Simulation summary

When Co on Ti's site in tetragonal SrTiO3 in I4/mcm (charge +1, spin 1, about C1 symmetry, nucleus: Co with 6 O at 1.75 to 1.99 Å, part of the defect and with the most spin) is calculated with HSE (remark: transition-metal guests' couplings missed their lab check; a lower, rearranged state exists; some of the distortion may be the host's own; the orbital term is left out, and may be large), the ⁵⁹Co HFC principal value Aii of least magnitude is 46.2 MHz, the cobalt-59 hyperfine coupling tensor eigenvalue with the second-largest absolute value is -152 MHz, the ⁵⁹Co A-tensor principal component (largest in magnitude) is -156 MHz and the core contribution to the ⁵⁹Co Fermi-contact hyperfine constant is -230 MHz.